First-principles data

r²SCAN+rVV10 gives the reaction [C6H6N]* + GaMe3 → Me* + [C6H6N]GaMe2 (GaMe3 = trimethylgallium) at a full inhibitor layer of aniline (bound by aniline + OH* → C6H6N* + H2O; 4.5 per nm²), less one molecule per cell, on amorphous Al2O3 with 7.2 OH per nm² (1.11 nm² cell) (remark: an unconfirmed saddle; one patch of a glass that a learned potential made; the slab has a lower form) a Bader charge of the reacting Al atom at the transition state of 2.52 e, a Bader charge of the reacting N atom at the transition state of -1.53 e, a Bader charge of the reacting Ga atom at the transition state of 1.38 e and a Bader charge of the reacting C atom at the transition state of -0.72 e.